Calculated properties

Calculations on SbGaAs2 (space group P3m1) with PBE+D3(BJ) (remark: without LO-TO splitting) yield a maximum zone-center phonon frequency (no LO-TO splitting) of 270 1/cm.

With WC, we obtain for Co$_{3}$Cu$_{5}$Ru$_{2}$ (space group P$\bar{6}$m2, hexagonal) ((10$\bar{1}$0) plane strained biaxially by +2%) a calculated bandgap of 0.00 eV.

Calculations on double perovskite Ba$_{2}$IrLaO$_{6}$ (space group R$\bar{3}$, rhombohedral) ((0001) plane strained biaxially by -2.4%) with DFT-PBE yield a volume of 15.9 Å^3/atom.

With DFT-PBEsol, we obtain for PtNiGe2 (space group P21/m) a cell parameter a of 5.440 Å, a cell parameter along the b axis of 3.599 Å, a c of 6.004 Å, a theoretical density of 11.27 g/cm3, an average distance from each atom to its closest neighbor of 2.390 Å and a lattice parameter β (conventional cell) of 90.09 degrees.